one-shot HSE06 on r2SCAN+rVV10 orbitals and geometries run on a free-standing (010) film of 7 cation layers cut from monoclinic (P21/c) ZrO2, bare (remark: not checked against measurements) finished: surface energy (mean of both faces) = 1.3 J/m², energy relative to the bulk monoclinic (P21/c) phase = 317.5 meV per cation
PBEsol on r2SCAN+rVV10 geometries run on substrate-free HfO2 film 6 cation layers thick, cut parallel to the (001) plane of the tetragonal P42/nmc crystal, hkl in the 3.6 × 3.6 × 5.2 Å cell setting, NH-for-O substitution at 2 per 25 Å² on each face (remark: not checked against measurements; it may have no barrier to the lower form; only metastable) finished: surface energy (mean of both faces, relative to the crystal and free NH3 and H2O at 0 K) = 2.8 J/m², energy relative to the bulk monoclinic (P21/c) phase and free NH3 and H2O at 0 K = 862.3 meV per cation, energy change from the bare film (per O replaced by NH, taking up NH3 and giving off H2O, negative if favorable) = 1.037 eV